Computed values

compound; space group; system; theory; result
Zn3Al2Sn3N8; Pm; neutral Zn interstitial, 32-atom cell; DFT-LDA; electronic density of states near the Fermi level (within about 0.4 eV) 0.051 states/eV per atom
Nb3CN2; Immm, #71; neutral C antisite on the N site, 30-atom supercell; GGA-PBEsol; electronic density of states near the Fermi level (within about 0.4 eV) 0.400 states/eV per atom
Ta3MoZn8; P3m1, #156; neutral vacancy on the Zn sublattice (site 4 of 4), 36-atom supercell; r²SCAN; electronic density of states near the Fermi level (within about 0.4 eV) 0.445 states/eV per atom
Zr5S8; R-3m; neutral S vacancy (4-fold site), 26-atom cell; GFN1-xTB (tight binding); electronic density of states near the Fermi level (within about 0.4 eV) 2.082 states/eV per atom
HfTaFe4; F-43m, #216; -; r²SCAN; "electronic density of states near the Fermi level (within about 0.4 eV) 0.684 states/eV per atom; near-E_F spin polarization 1.67 %; largest atomic spin magnetic moment 2.393 μB"
Cr3Ir; Pm-3n; Sn substituting for Ir, 1 in 8; r²SCAN; electronic density of states near the Fermi level (within about 0.4 eV) 1.196 states/eV per atom
Sc2Zn3In3; Pmmm, #47; -; HSE; "electronic density of states near the Fermi level (within about 0.4 eV) 0.384 states/eV per atom; G_Hill 45.96 GPa; E_Hill 113.9 GPa; Poisson's ratio ν_H in the Hill approximation 0.239"
Y5InAl2; Fmmm, #69; neutral In antisite on the Al site, 32-atom supercell; GGA-PBEsol; electronic density of states near the Fermi level (within about 0.4 eV) 1.142 states/eV per atom
W16Ge4GaSi27; I4mm, #107; -; GGA-PBEsol; electronic density of states near the Fermi level (within about 0.4 eV) 0.175 states/eV per atom
Ba2Cu2CoO2S2; I4/mmm, #139; neutral He interstitial defect, 36-atom supercell; r²SCAN+rVV10; "electronic density of states near the Fermi level (within about 0.4 eV) 0.109 states/eV per atom; largest atomic spin magnetic moment 2.368 μB"
Sc2IrCo3; R-3m, #166; -; LDA (VWN); electronic density of states near the Fermi level (within about 0.4 eV) 1.254 states/eV per atom
La8P3Se5; R-3m, #166; -; SCAN+rVV10; electronic density of states near the Fermi level (within about 0.4 eV) 0.412 states/eV per atom
VPt3Te8; P-3m1, #164; neutral vacancy on the Te sublattice (site 1 of 4), 36-atom supercell; TASK; "electronic density of states near the Fermi level (within about 0.4 eV) 0.340 states/eV per atom; near-E_F spin polarization 39.57 %; cell spin magnetic moment 6.104 μB; largest atomic spin magnetic moment 2.514 μB"
CaPd12; P6/mmm, #191; -; HSE; "electronic density of states near the Fermi level (within about 0.4 eV) 0.873 states/eV per atom; G_Hill 31.24 GPa; E_Hill 87.16 GPa; c11 189.6 GPa; c12 113.3 GPa; c13 121.0 GPa"
Y5Rh2Ag; Fmmm, #69; Cu incorporated on the Ag sublattice, 1 of 4 replaced; vdW-DF3-opt1; electronic density of states near the Fermi level (within about 0.4 eV) 0.934 states/eV per atom
Sc3Cu2Al7; C2/m, #12; Si incorporated on the Al sublattice (6-fold site), 1 of 21 replaced; HISS; electronic density of states near the Fermi level (within about 0.4 eV) 0.284 states/eV per atom
VO2(R); -; Sn incorporated on the vanadium sublattice, 1 of 8 replaced; GGA-PBEsol; "electronic density of states near the Fermi level (within about 0.4 eV) 0.478 states/eV per atom; near-E_F spin polarization 69.25 %; cell spin magnetic moment 6.994 μB; largest atomic spin magnetic moment 1.006 μB"
Zr4InC2S; P-6m2, #187; neutral vacancy on the Zr sublattice (site 1 of 2), 32-atom supercell; r²SCAN; electronic density of states near the Fermi level (within about 0.4 eV) 0.301 states/eV per atom
WAl5; C2/c, #15; -; GGA-PBEsol; electronic density of states near the Fermi level (within about 0.4 eV) 0.265 states/eV per atom
NbRu2Al; Fm-3m, #225; Ca incorporated on the Nb sublattice, 1 of 8 replaced; GGA-PBEsol; electronic density of states near the Fermi level (within about 0.4 eV) 0.492 states/eV per atom
InGa3Al2N3AsP2; P1, #1; -; r²SCAN; "electronic density of states near the Fermi level (within about 0.4 eV) 0.091 states/eV per atom; Ga4Al2N3AsP2–In4Al2N3AsP2 mixing energy (R3 endmembers as reference) 51.26 meV/atom"
Sc3Hf5N8; R-3m; -; r²SCAN; electronic density of states near the Fermi level (within about 0.4 eV) 0.249 states/eV per atom
Ti2SiGe3; C222, #21; neutral vacancy on the Ge sublattice (10-fold site), 36-atom supercell; HSE; electronic density of states near the Fermi level (within about 0.4 eV) 0.355 states/eV per atom
φ-AgIn2; I4/mcm; Ru substituting for In, 25% Ru; HSE; electronic density of states near the Fermi level (within about 0.4 eV) 0.412 states/eV per atom